First-principles data

[r²SCAN+rVV10] clean Ru(0001) surface, dichlorobis(cyclopentadienyl)hafnium adsorbed on a full inhibitor layer of (dimethylamino)trimethylsilane (bound by SiMe3(NMe2) → SiC5H14N* + ½ H2; 1.9 per nm²), 1.57 nm² cell: minimum molecule–inhibitor H–H distance = 2.16 Å, z(Hf, precursor) − z(top heavy atom, undisturbed layer) = 2.8 Å, net Bader charge on the adsorbed molecule = -0.01 e